LiAg2VS3Se (Cm) by DFT (LDA) -> V/N 24 A^3/atom
LN-type zinc metastannate, Pd_{Sn}, 1/8 substitution by DFT (r2SCAN) -> substitutional energy 4.5 eV
BaIr2B2 (I4/mmm), (101) surface, 7.4 Å film by DFT (r2SCAN) -> DOS within ~0.2 eV of E_F 0.474 states/eV per atom
Au3Ge2 (P-1), (100) surface, 14.7 Å film by hybrid DFT (HSE06) -> calculated bandgap 0.0 eV
HfSbS4 (#12), sheet, number of layers: 1 by r²SCAN+D3(BJ) -> avg. NN distance r_NN 2.562 Å, thickness t measured between outermost atomic centres 2.933 Å, cell length a 3.651 Å, cell parameter along the b axis 6.493 Å
Ru2Al3 (I4/mmm), Li substituting for Ru, 25% Li by DFT (LDA) -> DOS within ~0.4 eV of E_F 0.361 states/eV per atom
NbMoS2Se2 (#12) by r²SCAN+D3(BJ) -> cell length a 25.55 Å, cell parameter along the b axis 3.327 Å, unit-cell edge length c 5.747 Å, density 5.682 g cm⁻³, avg. NN distance r_NN 2.458 Å, β (conventional cell) 100.5 degrees
TaNbAsP (#1), Ge_{P} (next to 2 Nb and 4 Ta), 1/12 substitution by DFT (r2SCAN) -> substitutional energy 1.8 eV
LaAuSn (F-43m), (110) surface, 9.7 Å film by r²SCAN+D3(BJ) -> surface energy per unit area 1.3 J/m²
Ti2CSb (R-3m), N substituting for C, 1 in 7 by DFT (r2SCAN) -> DOS within ~0.4 eV of E_F 0.791 states/eV per atom
MnSn4Te5 (I4) by PBEsol+SOC (remark: not the ground state) -> maximum local spin moment 4.229 Bohr magnetons, maximum absolute site-resolved orbital moment m_orb 0.032 Bohr magnetons
12H polytype of cadmium(II) iodide (#164), sheet, 3 ML by HSE06+D3 -> ionization potential (IP) 7.0 eV